DFT results

Formula & Symmetry & Theory & Volume [Å3/atom] \\
\hline
HgAl$_{2}$Se$_{3}$ & C2/m, #12 & r²SCAN+rVV10 & 26.7 \\
Y$_{3}$Pd$_{8}$Ag & R3m, #160 & r2SCAN meta-GGA & 18.2 \\
HfTiAsP & P-6m2 & r2SCAN meta-GGA & 17.5 \\
NaSrTlSn & F-43m & r2SCAN meta-GGA & 30.3 \\